DFT results

r2SCAN+rVV10 run on bare copper(111), HfCl4 adsorbed on a full inhibitor layer of acetic acid (bound by AcOH → C2H3O2* + ½ H2; 6.7 per nm²), 1.48 nm² supercell (remark: the inhibitors move aside, over an unknown barrier) finished: shortest distance from the molecule's Hf to an inhibitor's O = 2.02 Å, height of the precursor's Hf above the undisturbed layer's top heavy atom = 2.2 Å, net Bader charge of the adsorbed molecule = -0.16 e
r2SCAN+rVV10 run on bare tungsten(110), HfCl4 adsorbed on a full inhibitor layer of CF3COOH (bound by CF3COOH → C2OF3* + O* + ½ H2; 3.4 per nm²), less one molecule per cell,, 1.48 nm² supercell finished: shortest distance from the molecule's Hf to an inhibitor's O = 2.27 Å, shortest distance from the molecule's Cl to the surface's W = 2.59 Å, height of the precursor's Hf above the undisturbed layer's top heavy atom = -1.1 Å, net Bader charge of the adsorbed molecule = -0.03 e